First-principles data

At the ωB97M-V//ωB97X-D3(BJ) level, gaseous MoCl5(thf) (name: pentachloro(tetrahydrofuran)molybdenum) (remark: not checked against measurements; far from the other functionals) shows an ionization energy without geometry relaxation of 8.94 eV, a first adiabatic ionization energy of 8.79 eV, an EA_vert of 3.73 eV, an adiabatic electron affinity of 4.07 eV and an anion vertical electron detachment energy (VEDE) of 4.24 eV.
At the CCSD(T)//ωB97X-D3(BJ) level, gaseous TaCl4(NH2) (name: amidotetrachlorotantalum) (remark: not checked against measurements) shows an ionization energy without geometry relaxation of 10.73 eV, a first adiabatic ionization energy of 9.53 eV, an EA_vert of 1.92 eV, an adiabatic electron affinity of 2.20 eV and an anion vertical electron detachment energy (VEDE) of 2.44 eV.
According to r2SCAN-D4//ωB97X-D3(BJ), gaseous AsCl2(NiPr2) (name: dichloro(diisopropylamino)arsine) (remark: not checked against measurements) has an ionization energy without geometry relaxation of 8.21 eV, an adiabatic electron affinity of 1.40 eV and an anion vertical electron detachment energy (VEDE) of 3.33 eV.
At the B2GP-PLYP-D3(BJ)//ωB97X-D3(BJ) level, gaseous CoCp(CO)(py) (name: carbonyl(cyclopentadienyl)(pyridine)cobalt) (remark: not checked against measurements; a ground state's spin is unsure; spin-contaminated) shows an ionization energy without geometry relaxation of 5.90 eV, a first adiabatic ionization energy of 5.04 eV, an EA_vert of -0.11 eV and an adiabatic electron affinity of 0.31 eV.